α-cristobalite SiO2(101) with 4.9 single silanols per nm², reaction O-WCl5* + H2O → O-WCl4(OH)* + HCl (co-reactant's ligand exchange; following O-H* + WCl6 → O-WCl5* + HCl; the grafted W is bonded to one O of the surface), 1.63 nm² cell
functional: r2SCAN+rVV10
new W-O bond length in the product: 1.85 angstrom